Simulation summary

4H-InN (space group P63mc), (0001) surface
functional: r2SCAN+rVV10
E$_{surf}$: 2.32 J m-2

RbPdGa$_4$Ge$_2$ (space group P4/mmm, #123)
functional: r2SCAN+rVV10
volume: 20.1 Å^3/atom

CaSn$_3$Te$_4$ (space group I4$_1$32, #214)
functional: r2SCAN
net magnetic moment μ: 0.00 Bohr magnetons per atom

Zn$_6$Ga$_{10}$Ge$_9$N$_{26}$ (space group P3, #143)
functional: r2SCAN
volume: 11.5 Å^3/atom

La$_3$SbP$_2$ (space group Immm, #71), (001) facet
functional: r2SCAN+rVV10
electron work function: 3.74 eV

Pd$_5$Te$_8$ (space group P$\bar{3}$m1, #164)
functional: r2SCAN+rVV10
crystal density: 8.17 g/cm3
energy of cohesion: 3.58 eV per atom
N(E$_F$): 0.509 per eV per atom

TiO$_2$(H)
functional: r2SCAN
enthalpy of formation: -3.26 eV per atom
experimental value: TiO2 (phase not stated): formation enthalpy -944.7 kJ/mol (298 K)

Dy3Os4Zn5Al7 (space group P63/mmc)
functional: r2SCAN
shear modulus G: 52 GPa
Young's modulus: 137 GPa